| Compound | Case | Method | Remark | Result |
|---|---|---|---|---|
| a-InGaZnO₄ (cooling rate 270 K/ps) | In atom (bonded to 5 O at 2.02 to 2.37 Å), defect-free quenched configuration #8 | LAK on r2SCAN geometries | such values missed their lab check, which had only other elements; a learned potential made the glass | quadrupole coupling constant C_Q of ¹¹⁵In -157 MHz |
| amorphous In2O3 | In atom (bonded to 6 O; 3.40 Å from the defect) at interstitial H (charge -1; as a hydroxyl; nearest metals In at 2.2 Å, In at 2.4 Å, In at 2.5 Å, In at 3.0 Å and In at 3.4 Å) | HSE06 on r2SCAN geometries | such values missed their lab check, which had only other elements; a learned potential made the glass; it may ionize in a larger cell; metals trap two of the electrons, and in HSE06 such forms are almost never as stable as charge +1 | quadrupole coupling constant C_Q of ¹¹⁵In -205 MHz |
| amorphous In-Ga-Zn oxide (In:Ga:Zn = 10:1:1) | In atom (bonded to 6 O at 2.09 to 2.28 Å), defect-free, quenched sample 4 | HSE06 on r2SCAN geometries | such values missed their lab check, which had only other elements; a learned potential made the glass | quadrupole coupling constant C_Q of ¹¹⁵In 195 MHz |
| amorphous In-Zn oxide (In:Zn = 1:1) | In atom (bonded to 5 O; 3.84 Å from the defect) at an O vacancy (charge +2; the missing O was bonded to 3 In and 1 Zn; nearest metals In at 2.1 Å, Zn at 2.5 Å, In at 2.6 Å, In at 2.6 Å and In at 3.5 Å) | HSE06 on r2SCAN geometries | such values missed their lab check, which had only other elements; a learned potential made the glass; includes a lasting rearrangement of the glass | quadrupole coupling constant C_Q of ¹¹⁵In -489 MHz |
| amorphous In-Ga-Zn oxide (In:Ga:Zn = 1:1:2) | In atom (bonded to 6 O; 2.89 Å from the defect) at an O vacancy holding two H (charge +2; as one H on metal and a hydroxyl; the missing O was bonded to 1 In, 1 Ga and 2 Zn; nearest metals In at 2.0 Å, Zn at 2.2 Å, Zn at 2.4 Å, Ga at 2.6 Å and Zn at 3.5 Å) | HSE06 on r2SCAN geometries | such values missed their lab check, which had only other elements; a learned potential made the glass; includes a lasting rearrangement of the glass | quadrupole coupling constant C_Q of ¹¹⁵In 235 MHz |
| amorphous In-Zn-O with In:Zn = 1:2 | In atom (bonded to 6 O at 2.10 to 2.40 Å), defect-free quenched configuration #2 | r2SCAN with semicore states | such values missed their lab check, which had only other elements; a learned potential made the glass | quadrupole coupling constant C_Q of ¹¹⁵In -245 MHz |
| amorphous indium gallium zinc oxide with an atomic ratio of In:Ga:Zn = 3:1:2 | In atom (bonded to 6 O; to 5 O without the defect; 3.27 Å from the defect) at interstitial H (charge -1; as H on metal; nearest metals Ga at 1.6 Å, Zn at 2.1 Å, In at 3.1 Å, Zn at 3.2 Å and In at 3.3 Å) | HSE06 on r2SCAN geometries | such values missed their lab check, which had only other elements; a learned potential made the glass; usually not the lowest form at this charge; includes a lasting rearrangement of the glass | quadrupole coupling constant C_Q of ¹¹⁵In -174 MHz |
| amorphous indium gallium zinc oxide with an atomic ratio of In:Ga:Zn = 4:2:3 | In atom (bonded to 6 O; 2.58 Å from the defect) at interstitial H (charge +1; as a hydroxyl; nearest metals Zn at 2.2 Å, Zn at 2.6 Å, In at 2.6 Å, In at 2.7 Å and In at 2.8 Å) | r2SCAN | such values missed their lab check, which had only other elements; a learned potential made the glass | quadrupole coupling constant C_Q of ¹¹⁵In 194 MHz; asymmetry parameter η of the electric field gradient tensor 0.47 |